Computed values

Q: What does r²SCAN+rVV10//rev-vdW-DF2 give for the ligand-loss step in which adsorbed Al(CH₃CH(CH₂)CH₃)(Cp) sheds its Cp ring, which stays adsorbed, leaving Al(CH₃CH(CH₂)CH₃)*, on the NiAl(100) surface terminated by Al (remark: this method puts whole depositions too far uphill; an adsorbate's ring lies on the surface, and has nearly left its metal)?
A: The ΔE of reaction with adsorbates at infinite separation is -1.16 eV.